Calculated properties

[ωB97X-D3(BJ)] gaseous ScCl3(OH2), name: aquatrichloroscandium: shortest Sc-Cl distance (center to ligand) = 2.282 Å, longest Sc-Cl distance (center to ligand) = 2.298 Å, Sc-O distance = 2.184 Å, smallest Cl-Sc-Cl angle = 117 degrees, largest Cl-Sc-Cl angle = 119 degrees, smallest Cl-Sc-O angle = 94 degrees
[PBE0-D3(BJ)] gaseous ScCl2(SMe): shortest Sc-Cl distance (centre to ligand) = 2.280 Å, longest Sc-Cl distance (centre to ligand) = 2.291 Å, Sc-S distance (centre to ligand) = 2.347 Å, intrinsic atomic orbital charge on the central Sc = 1.26 e, Bader charge on the central Sc = 1.95 e
[ωB97X-D3(BJ)] gaseous ScCl3(CO)⁺, doublet, cation of: carbonyltrichloroscandium: shortest Sc-Cl distance (center to ligand) = 2.204 Å, longest Sc-Cl distance (center to ligand) = 2.354 Å, Sc-C distance = 2.475 Å, smallest C-Sc-Cl angle = 105 degrees, largest C-Sc-Cl angle = 114 degrees, smallest Cl-Sc-Cl angle = 68 degrees